First-principles data

When ErYO<sub>2</sub>Br<sub>2</sub> (P4mm) is calculated with r²SCAN+rVV10 shifted to the HSE06 gap (remark: 4f levels left out), the energy at which direct absorption first reaches 1 per micrometre is 6.05 eV, the theoretical offset of the absorption onset above the band gap is 0.47 eV, the energy at which direct absorption first reaches 10 per micrometre is 6.49 eV, the linear absorption coefficient (direct transitions, 589 nm) is 0.00 per μm and the ideal solar cell efficiency for a 0.5 μm thick absorber with direct absorption only is 0.0 %.
When WMo<sub>5</sub> (C2/m) is calculated with r²SCAN, the unscreened free-carrier plasma energy ħω_p is 8.10 eV, the ħω of the lowest plasmon is 11.08 eV, the solar-weighted absorptance of an optically thick sample is 34 %, the visible light transmission (VLT) through a 10 nm film is 14 %, the hyperbolic bandwidth is 0.00 eV and the average interband contribution to Im(ε) in the 800–2500 nm range is 19.